{"compound": "AgPd6Ba2Ge", "space_group": "C2/m, no. 12", "method": "r2SCAN", "PDOS(E_F) of barium 5d orbitals per eV per atom of Ba": 0.22, "PDOS(E_F) of palladium 4d orbitals per eV per atom of Pd": 0.19, "PDOS(E_F) of silver 4d orbitals per eV per atom of Ag": 0.042, "PDOS(E_F) of germanium 4s orbitals per eV per atom of Ge": 0.041, "PDOS(E_F) of germanium 4p orbitals per eV per atom of Ge": 0.62}
{"compound": "CaRhZn", "space_group": "Pnma", "method": "r2SCAN", "PDOS(E_F) of calcium 3d orbitals per eV per atom of Ca": 0.28, "PDOS(E_F) of rhodium 4d orbitals per eV per atom of Rh": 0.40, "PDOS(E_F) of zinc 3d orbitals per eV per atom of Zn": 0.013}
{"compound": "Ni2Co15Zr2", "space_group": "R-3m, no. 166", "method": "r2SCAN", "PDOS(E_F) of zirconium 4d orbitals per eV per atom of Zr": 0.61, "PDOS(E_F) of cobalt 3d orbitals per eV per atom of Co": 0.71, "PDOS(E_F) of nickel 3d orbitals per eV per atom of Ni": 0.62}
{"compound": "Au2RhBa3", "space_group": "Pnma, no. 62", "method": "r2SCAN", "PDOS(E_F) of barium 5d orbitals per eV per atom of Ba": 0.59, "PDOS(E_F) of rhodium 4d orbitals per eV per atom of Rh": 0.44, "PDOS(E_F) of gold 5d orbitals per eV per atom of Au": 0.048}
{"compound": "Ce4CNH2", "space_group": "P2/m, no. 10", "method": "r2SCAN", "PDOS(E_F) of cerium 5d orbitals per eV per atom of Ce": 0.45, "PDOS(E_F) of cerium 4f orbitals per eV per atom of Ce": 1.41, "PDOS(E_F) of carbon 2p orbitals per eV per atom of C": 0.097, "PDOS(E_F) of nitrogen 2p orbitals per eV per atom of N": 0.052, "PDOS(E_F) of hydrogen 1s orbitals per eV per atom of H": 0.002}
{"compound": "Pd2ScSi", "space_group": "Pnma, no. 62", "method": "r2SCAN", "PDOS(E_F) of scandium 3d orbitals per eV per atom of Sc": 0.64, "PDOS(E_F) of palladium 4d orbitals per eV per atom of Pd": 0.16, "PDOS(E_F) of silicon 3p orbitals per eV per atom of Si": 0.33}
{"compound": "Ni2FeW", "space_group": "I4/mmm, no. 139", "method": "r2SCAN", "PDOS(E_F) of tungsten 5d orbitals per eV per atom of W": 0.76, "PDOS(E_F) of iron 3d orbitals per eV per atom of Fe": 0.76, "PDOS(E_F) of nickel 3d orbitals per eV per atom of Ni": 0.45}
{"compound": "Mg2Zn", "space_group": "Pnma", "method": "r2SCAN", "PDOS(E_F) of zinc 3d orbitals per eV per atom of Zn": 0.005}
{"compound": "GaPd8Ta2", "space_group": "Immm, no. 71", "method": "r2SCAN", "PDOS(E_F) of tantalum 5d orbitals per eV per atom of Ta": 0.63, "PDOS(E_F) of palladium 4d orbitals per eV per atom of Pd": 0.15, "PDOS(E_F) of gallium 4s orbitals per eV per atom of Ga": 0.030, "PDOS(E_F) of gallium 4p orbitals per eV per atom of Ga": 0.18}
{"compound": "Rh6Ti3Hf", "space_group": "P2_1/m, no. 11", "method": "r2SCAN", "PDOS(E_F) of hafnium 5d orbitals per eV per atom of Hf": 0.34, "PDOS(E_F) of titanium 3d orbitals per eV per atom of Ti": 0.55, "PDOS(E_F) of rhodium 4d orbitals per eV per atom of Rh": 0.45}
{"compound": "Ga2Ta5Si", "space_group": "I4/mcm, no. 140", "method": "r2SCAN", "PDOS(E_F) of tantalum 5d orbitals per eV per atom of Ta": 0.52, "PDOS(E_F) of gallium 4s orbitals per eV per atom of Ga": 0.013, "PDOS(E_F) of gallium 4p orbitals per eV per atom of Ga": 0.15, "PDOS(E_F) of silicon 3p orbitals per eV per atom of Si": 0.081}
{"compound": "Cu2IrY2", "space_group": "C2/m, no. 12", "method": "r2SCAN", "PDOS(E_F) of yttrium 4d orbitals per eV per atom of Y": 0.64, "PDOS(E_F) of iridium 5d orbitals per eV per atom of Ir": 0.33, "PDOS(E_F) of copper 3d orbitals per eV per atom of Cu": 0.084}
{"compound": "Zr2Mg", "space_group": "R-3m, no. 166", "method": "r2SCAN", "PDOS(E_F) of zirconium 4d orbitals per eV per atom of Zr": 0.58}
{"compound": "Au5Pd6Hf", "space_group": "Cmmm, no. 65", "method": "r2SCAN", "PDOS(E_F) of hafnium 5d orbitals per eV per atom of Hf": 0.39, "PDOS(E_F) of palladium 4d orbitals per eV per atom of Pd": 0.23, "PDOS(E_F) of gold 5d orbitals per eV per atom of Au": 0.11}
{"compound": "Pd2Pt8Al", "space_group": "Immm", "method": "r2SCAN", "PDOS(E_F) of palladium 4d orbitals per eV per atom of Pd": 0.82, "PDOS(E_F) of platinum 5d orbitals per eV per atom of Pt": 0.83, "PDOS(E_F) of aluminum 3p orbitals per eV per atom of Al": 0.11}
{"compound": "SnNbTa4", "space_group": "C2/m, no. 12", "method": "r2SCAN", "PDOS(E_F) of tantalum 5d orbitals per eV per atom of Ta": 0.86, "PDOS(E_F) of niobium 4d orbitals per eV per atom of Nb": 0.52, "PDOS(E_F) of tin 5s orbitals per eV per atom of Sn": 0.031, "PDOS(E_F) of tin 5p orbitals per eV per atom of Sn": 0.11}
{"compound": "SnAuMgSc", "space_group": "Pmmm, no. 47", "method": "r2SCAN", "PDOS(E_F) of scandium 3d orbitals per eV per atom of Sc": 0.77, "PDOS(E_F) of gold 5d orbitals per eV per atom of Au": 0.10, "PDOS(E_F) of tin 5s orbitals per eV per atom of Sn": 0.016, "PDOS(E_F) of tin 5p orbitals per eV per atom of Sn": 0.26}
{"compound": "Au4Pt", "space_group": "I4/m, no. 87", "method": "r2SCAN", "PDOS(E_F) of platinum 5d orbitals per eV per atom of Pt": 0.41, "PDOS(E_F) of gold 5d orbitals per eV per atom of Au": 0.098}
{"compound": "Mg2Sc", "space_group": "I4/mmm, no. 139", "method": "r2SCAN", "PDOS(E_F) of scandium 3d orbitals per eV per atom of Sc": 1.44}
{"compound": "Y3TiBi5", "space_group": "P63/mcm", "method": "r2SCAN+rVV10", "PDOS(E_F) of yttrium 4d orbitals per eV per atom of Y": 0.29, "PDOS(E_F) of titanium 3d orbitals per eV per atom of Ti": 0.59, "PDOS(E_F) of bismuth 6s orbitals per eV per atom of Bi": 0.010, "PDOS(E_F) of bismuth 6p orbitals per eV per atom of Bi": 0.30}
{"compound": "SnPdRu2Sc4", "space_group": "R-3m, no. 166", "method": "r2SCAN", "PDOS(E_F) of scandium 3d orbitals per eV per atom of Sc": 0.32, "PDOS(E_F) of ruthenium 4d orbitals per eV per atom of Ru": 0.72, "PDOS(E_F) of palladium 4d orbitals per eV per atom of Pd": 0.34, "PDOS(E_F) of tin 5s orbitals per eV per atom of Sn": 0.097, "PDOS(E_F) of tin 5p orbitals per eV per atom of Sn": 0.32}
{"compound": "AuLa6N", "space_group": "R-3, no. 148", "method": "r2SCAN", "PDOS(E_F) of lanthanum 5d orbitals per eV per atom of La": 0.72, "PDOS(E_F) of lanthanum 4f orbitals per eV per atom of La": 0.066, "PDOS(E_F) of gold 5d orbitals per eV per atom of Au": 0.048, "PDOS(E_F) of nitrogen 2p orbitals per eV per atom of N": 0.056}
{"compound": "Al3MnSc4", "space_group": "Pmmm, no. 47", "method": "r2SCAN", "PDOS(E_F) of scandium 3d orbitals per eV per atom of Sc": 0.65, "PDOS(E_F) of manganese 3d orbitals per eV per atom of Mn": 1.01, "PDOS(E_F) of aluminum 3p orbitals per eV per atom of Al": 0.19}
{"compound": "Cd3Ag3Y2", "space_group": "R3m, no. 160", "method": "r2SCAN", "PDOS(E_F) of yttrium 4d orbitals per eV per atom of Y": 1.28, "PDOS(E_F) of silver 4d orbitals per eV per atom of Ag": 0.055, "PDOS(E_F) of cadmium 4d orbitals per eV per atom of Cd": 0.010}